At the r2SCAN+rVV10 level, Ti8Se3(20-1) covered by Sn(100) shows a work of separation of 3.00 J/m², a shortest distance across of 2.81 Å and a contact potential of 0.424 eV. According to r2SCAN+rVV10, tetragonal BaTiO3(110) covered by Mg2GeO4(110) has a work of separation of 2.95 J/m², a shortest distance across of 1.77 Å and an interface dipole of 0.581 eV. According to r2SCAN+rVV10, Ni3P(101) covered by HfRu(110), fit 2 has a work of separation of 4.18 J/m², a shortest distance across of 2.36 Å and a contact potential of -0.394 eV. At the r2SCAN+rVV10 level, C2/c MgGeO3(110) on I4/mmm Bi2O2Se(103) shows a work of separation of 0.882 J/m², a shortest distance across of 1.99 Å and an interface dipole of 0.157 eV. At the r2SCAN+rVV10 level, NaMgAs(001) covered by SrTiO3(100) shows a work of separation of 0.786 J/m², a shortest distance across of 2.32 Å and an interface dipole of 0.769 eV. At the r2SCAN+rVV10 level, BaF2(110) covered by Cu3TaS4(110) shows a work of separation of 0.592 J/m², a shortest distance across of 1.93 Å and an interface dipole of 1.74 eV. According to r2SCAN+rVV10, P4/mmm MnPd(001) on Pnma SrNbO3(010) has a work of separation of 2.28 J/m², a shortest distance across of 2.05 Å and a contact potential of 2.39 eV. At the r2SCAN+rVV10 level, La4O4Se3(110) covered by Al(110), fit 2 (remark: this method failed a lab check: work of separation) shows a work of separation of 1.38 J/m². At the r2SCAN+rVV10 level, InP(111)A covered by Ag2BaSnSe4(010), fit 2 shows a work of separation of 0.847 J/m², a shortest distance across of 2.32 Å and an interface dipole of 0.323 eV. According to r2SCAN+rVV10, F-43m BeS(110) on I4/mmm Bi2O2Se(103) has a work of separation of 0.630 J/m², a shortest distance across of 1.55 Å and an interface dipole of 1.24 eV. At the r2SCAN+rVV10 level, GeAsSe(001) covered by Y2O3(110) shows a work of separation of 0.393 J/m², a shortest distance across of 2.84 Å and an interface dipole of -0.487 eV. At the r2SCAN+rVV10 level, Ca(001)/Al-terminated V2AlC(0001) shows a work of separation of 1.60 J/m², a work of adhesion (at most twice the metal's surface energy) of 1.10 J/m², a contact angle of 0 degrees and a spacing of 2.64 Å. According to r2SCAN+rVV10, SiTe2(01-11) covered by Ta3S2(010) has a work of separation of 0.348 J/m², a shortest distance across of 2.70 Å and a contact potential of 0.328 eV. At the r2SCAN+rVV10 level, HoTl(110) covered by Mo(110), fit 2 shows a work of separation of 3.25 J/m², a shortest distance across of 2.90 Å and a contact potential of 0.791 eV. According to r2SCAN+rVV10, CaWO4(101) covered by MgSb2O6(001) has a work of separation of 1.19 J/m², a shortest distance across of 2.06 Å and an interface dipole of 1.82 eV. According to r2SCAN+rVV10, PbTe(100) covered by Gd3NbO7(010) has a work of separation of 0.618 J/m², a shortest distance across of 2.18 Å and an interface dipole of 0.236 eV.